DFT results

HSE06 hybrid DFT run on ScTaFeGe2 (C2/m) finished: theoretical energy band gap = 0.00 eV
DFT (PBEsol) run on Ir2C (Pnnm) finished: D(E) averaged from about 0.2 eV below to about 0.2 eV above E_F = 0.500 states/eV per atom
DFT-LDA run on Fe3Ge (Pm-3m), +2% biaxial strain in the (001) plane finished: magnetic moment = 1.56 μ_B/atom; vs observed: unstrained Fe3Ge (cubic, Pm-3m): saturation moment per atom 1.65 μB
HISS run on Mo6Pt7 (R-3m) finished: cell volume per atom = 15.4 Å3/atom
r2SCAN meta-GGA run on CsRbCd2SbP (P-3m1) finished: E_form = -0.44 eV per atom
TPSS run on KAsNb2O6 (Amm2), P = 6 GPa finished: theoretical energy band gap = 0.00 eV
r2SCAN+rVV10 run on W3S2Se4 (P3m1) finished: directionally averaged hole effective mass (harmonic mean) = 0.876 m₀
HSE06 hybrid DFT run on Cd5S2Se3 (I4/mmm) finished: theoretical direct band gap = 1.467 eV
rMS-RPBEl run on Cr2FeGaN (P4/mmm) finished: magnetic moment = 0.75 μ_B/atom
GAM run on CH6BF4N3 (R3m), P = 6 GPa finished: directionally averaged hole effective mass (harmonic mean) = 2.770 m₀
HSE06 hybrid DFT run on HfTiAsP (P63mc) finished: cell volume per atom = 17.3 Å3/atom
DFT (PBEsol) run on GdY3Ti4O12 (Pm) (remark: not the ground state) finished: average Ti-site bond length (6 nearest neighbors) = 2.015 angstrom
r2SCAN meta-GGA run on RuFe2AlC (P4/mmm), up-up-down magnetic order finished: D(E) averaged from about 0.4 eV below to about 0.4 eV above E_F = 0.573 states/eV per atom, spin polarization P close to the Fermi level = -6.04 %, largest atomic spin magnetic moment = 2.233 μB
DD-r2SCANH run on C5H8Cl8Ta2O5 (P21/c) finished: theoretical direct band gap = 5.598 eV
DFT-LDA run on AlBiS (Cmc21), (001) in-plane biaxial strain of -1% finished: D(E) averaged from about 0.2 eV below to about 0.2 eV above E_F = 0.130 states/eV per atom
r2SCAN meta-GGA run on WV2O6 (C2), spins ferromagnetic (remark: doubtful: it includes the strain energy of another functional's geometry) finished: E_form = -2.26 eV per atom
HSE06+BSE run on Na2BaSrB2O6 (C2/m), C2/m order with 40% unlike pairs finished: binding energy of the first direct exciton = 0.752 eV, index of refraction at 589 nm (excitons included) = 1.783
r2SCAN meta-GGA run on BaV4O6 (P4/mmm) finished: unit-cell edge length a = 3.916 angstrom, c = 7.849 angstrom, theoretical density = 6.031 g/cm3, average nearest-neighbour interatomic distance = 2.015 angstrom
DFT (PBEsol) run on BaVNiP2 (I-4m2), (001) in-plane biaxial strain of -2% finished: unit-cell edge length a = 3.785 angstrom, c = 12.77 angstrom, theoretical density = 5.610 g/cm3, average nearest-neighbour interatomic distance = 2.487 angstrom, shortest bond length from Ba to its first coordination sphere = 3.287 angstrom, longest Ba–neighbour distance in the first coordination sphere = 3.785 angstrom
r2SCAN meta-GGA run on Ti3NbAl8 (Cm), +1% uniaxial deformation along [010] finished: longest Ti–neighbour distance in the first coordination sphere = 3.020 angstrom, mean transverse normal strain = -0.254 %
DD-r2SCANH run on TlSnSbBr6 (P312), (0001) biaxial strain, ε_∥ = -3.6%, ε_⊥ = 0 finished: theoretical direct band gap = 3.068 eV
PBEsol+DMFT run on molybdenum(III) oxide (Mo2O3) (R-3c), -1% uniaxial deformation along [11-20] finished: theoretical energy band gap = 0.00 eV
DFT (PBEsol) run on HfSn2S6, two-dimensional (2D) nanosheet finished: valence band maximum below the vacuum level = 6.57 eV
r2SCAN meta-GGA run on Ga2AlB2N5 (Imm2), sheared by +3.6% between the [010] and [001] axes (remark: doubtful) finished: directionally averaged hole effective mass (harmonic mean) = 0.800 m₀